First-principles data

The initial uptake of MoCl5 after the inhibitor acetylacetone (enol) (100 Pa; a layer with a one-molecule gap in each cell wherever it stays) on bare Ru(0001) surface relative to amorphous SiO2 with 4.1 OH nm⁻² (precursor at 10 Pa) was studied in transition-state theory on r²SCAN+rVV10 (no better than guessing on published processes) (remark: this method missed its lab check on sticking probabilities; first steps on ideal surfaces, not a film's selectivity; one patch of a glass that a learned potential made; the slab has a lower form; this approach missed its lab check on selectivity; uptake on Ru(0001) may be too high; uptake on SiO2 may be too low), where its log10 of the uptake rate ratio of Ru(0001) to SiO2 at 250 °C equals 1.0, its log10 of the uptake rate ratio of Ru(0001) to SiO2 at 400 °C equals 1.8 and its log10 of the uptake rate ratio of Ru(0001) to SiO2 at 550 °C equals 2.2.